Crystal & Case & Functional & Result \\
\hline
surface step Al(Me-amd)(CH3)* → Al(CH3)* + Me-amd* on the Al/Ru-terminated RuAl(110) surface & Me-amd: N,N'-dimethylacetamidinate & rev-vdW-DF2 & Al-N separation at the saddle point for the dissociating bond 2.51 Å; magnitude of the imaginary frequency at the transition state in the rigid-slab approximation 91 cm^-1; Bader charge on the adsorbate in the transition state (net) -0.21 e; ΔE_ZPE‡ for the forward reaction -0.02 eV \\
the reaction Al(iPr-amd)* → Al* + iPr-amd* on Al-terminated NiAl(100) & iPr-amd: N,N'-diisopropylacetamidinate & rev-vdW-DF2 & Al-N separation at the saddle point for the dissociating bond 2.34 Å; magnitude of the imaginary frequency at the transition state in the rigid-slab approximation 13 cm^-1; ΔE_ZPE‡ for the forward reaction 0.03 eV \\